First-principles data

Ti₆Co₅Cu in Immm
functional: r2SCAN
resistivity times mean free path along worst axis: 13.5 ×10⁻¹⁶ Ω m²
spin polarisation of current: 63 %

La₆Si₂AsI₃ in C2/m
functional: r2SCAN+rVV10
resistivity times mean free path along worst axis: 72.3 ×10⁻¹⁶ Ω m²

PrZnGa in P6₃/mmc
functional: r2SCAN
resistivity times mean free path along worst axis: 43.4 ×10⁻¹⁶ Ω m²

MnTeSe₄ in C2/m
functional: r2SCAN+rVV10
resistivity times mean free path along worst axis: 73.7 ×10⁻¹⁶ Ω m²
spin polarisation of current: 84 %

MgZn2-type LuRe₂
functional: r2SCAN
resistivity times mean free path along worst axis: 14.3 ×10⁻¹⁶ Ω m²

LiAcPt₂Si₂ in P-3m1
functional: r2SCAN
resistivity times mean free path along worst axis: 17.5 ×10⁻¹⁶ Ω m²

CaAg₆In₆ in Immm
functional: r2SCAN
resistivity times mean free path along worst axis: 18.3 ×10⁻¹⁶ Ω m²

LaCu₂In₅ in Immm
functional: r2SCAN
resistivity times mean free path along worst axis: 26.6 ×10⁻¹⁶ Ω m²